Simulation summary

Q: What does HISS give for a Mg-for-Zn substitution (Mg_Zn) (site 2 of 2) in O4SiZn2 (No. 148) (1 out of 12)?
A: The calculated largest spacing between adjacent energy levels near the Fermi level is 5.945 eV and the calculated E_LUMO − E_HOMO is 5.945 eV.
Experimentally, undoped O4SiZn2 (willemite, R-3) has a band gap of 5.4 eV.

Q: What does vdW-DF-C09 give for Ti2BiSb (P21) (remark: doubtful: it includes the strain energy of another functional's geometry)?
A: The excess enthalpy over a mechanical mixture of P213 TiBi and P213 TiSb is 7.012 meV/atom.

Q: What does r2SCAN give for L12 InPt3?
A: The D(E) averaged from about 0.4 eV below to about 0.4 eV above E_F is 0.677 states/eV per atom.

Task: estimate the r2SCAN result for a Co-for-Cr substitution (Co_Cr) (13-fold site) in Cr5Rh (No. 123) (1 out of 20) (remark: doubtful).
Answer: D(E) averaged from about 0.4 eV below to about 0.4 eV above E_F 0.611 states/eV per atom, spin polarisation in the vicinity of the Fermi level 64.56 %, cell spin magnetic moment 11.83 μ_B and maximum spin magnetic moment on a single atom 2.790 μ_B

Q: What does AM05 give for GeHfNiSiZr (No. 8)?
A: The calculated band gap E_g is 0.00 eV.

Task: estimate the PBEsol result for a Bi-for-P substitution (Bi_P) in Co2P2Y (No. 164) (1 out of 12).
Answer: energy of substitution 3.20 eV

Q: What does BEEF-vdW give for a 2D sheet of O4Sn3Zn (No. 38) (3 monolayers)?
A: The calculated band gap E_g is 1.20 eV.

Task: estimate the SevenNet-0 (machine-learned potential) result for Ag2Au2BiSn (No. 107).
Answer: lowest zone-center optical phonon frequency (negative if imaginary) 25.11 cm^-1